MACE-MPA-0+D3(BJ) (machine-learned potential) gives Ba2HgO2Br2 [C2/m] a shear modulus (Hill average) of 13.53 GPa, a Young's modulus (Hill average) of 35.86 GPa, a Poisson's ratio (Hill average) of 0.325, a longitudinal speed of sound in a polycrystal of 2.960 km/s, a transverse speed of sound in a polycrystal of 1.506 km/s and an elastic Debye temperature of 168.5 K.
PBEsol gives SrZnOTe [P6_3mc] a formation energy of -1.65 eV/atom.
HSE06 predicts that BaCdOPo [P63mc] has a formation energy of -1.54 eV/atom.
MACE-MPA-0 (machine-learned potential) gives Cl substituting for Se (site 2 of 2) in Cu2CdSnSSe3 [Cm] (1 in 12) a substitution energy of -0.20 eV.
PBEsol predicts that a neutral Pd vacancy defect (site 2 of 2) in Mg4Pd3Au [R-3m] (32-atom cell, from the pure elements) has a formation energy of 1.33 eV.
EV93 predicts that the (010) facet of SbAlTe3 [P2_1/m] (4.0 Å film) has a calculated band gap of 1.85 eV.
BEEF-vdW predicts that LaRh4In6 [I-42m] (remark: doubtful: it includes the strain energy of another functional's geometry) has a formation energy of -0.40 eV/atom.
r2SCAN+rVV10 predicts that Bi substituting for Te (site 1 of 2) in CdZn5S4Te2 [P3m1] (1 in 8) (remark: doubtful: the moment doesn't fit the electron count, so bands are partly filled on this k-mesh) has a net spin moment of the cell of 0.556 μB and a largest spin moment on one atom of 0.128 μB.
r2SCAN gives Y substituting for Ba (site 1 of 2) in barium metatitanate [C222_1] (1 in 6) a substitution energy of 0.14 eV.
HSE06 gives Zr substituting for Ta (site 5 of 5) in Ta5C2N3 [Cm] (1 in 15) a density of states within about 0.4 eV of the Fermi level of 0.366 states/eV per atom.
MACE-MPA-0 (machine-learned potential) predicts that the (100) facet of TaAu5 [C2/m] (6.0 Å film) has a surface energy of 0.79 J/m2.
PBEsol predicts that the neutral Sn self-interstitial in CaY2SnN [P4/mmm] (30-atom cell, from the pure elements) has a formation energy of 2.27 eV.